DFT results

Within optPBE-vdW, a neutral palladium-site vacancy (site 4 of 4) in tetragonal HfPd9Bi2 [P4/mmm, No. 123] (24-atom cell, from the pure elements) (remark: doubtful: it includes the strain energy of another functional's geometry) is found to have a defect formation energy of 1.27 eV.

A neutral tin self-interstitial in trigonal ordered Sn0.5Ge0.4375Si0.0625 [P3m1, No. 156] (48-atom cell, from the pure elements) was studied in r²SCAN+SOC (remark: doubtful: it includes the strain energy of another functional's geometry), where its defect formation energy equals 2.29 eV.